{"formula": "Hf₃SnO₈", "sg": "Amm2", "case": "+1.5% uniaxial strain along [001]", "xc": "PET-OMat-S (machine-learned potential)", "E(ε) − E(0) [meV per atom]": 1.698, "σ (uniaxial, tension positive) [GPa]": 3.066}
{"formula": "V₄Al₁₃Ge₄", "sg": "F4̄3m", "xc": "PBE", "volume per atom [Å3/atom]": 16.9}
{"formula": "ScInAlN₃", "sg": "Cm", "xc": "RPBE", "computed band gap [eV]": 2.12}
{"formula": "W₂PtNi", "sg": "Pmmm", "xc": "PBE", "D(E) averaged from about 0.2 eV below to about 0.2 eV above E_F [states/eV per atom]": 0.745, "mean magnitude of the group velocity on the Fermi surface [10⁵ m/s]": 3.642, "G_VRH [GPa]": 97.11, "E_Hill [GPa]": 260.7, "intraband plasma frequency ω_p (isotropic average) [eV]": 5.052, "⟨ρλ⟩ (orientational average) [10⁻¹⁶ Ω m²]": 9.569}